First-principles data

Li₂CoSnO₄ (space group C2) by r2SCAN+U → effective hole mass parallel to a 2.0 m_0, m_h* (∥ b) 3.4 m_0, out-of-plane hole effective mass (⊥ ab) 34 m_0
CsPaAt₆ (space group R-3m) by r2SCAN+rVV10 → volume per atom 50.8 Å^3/atom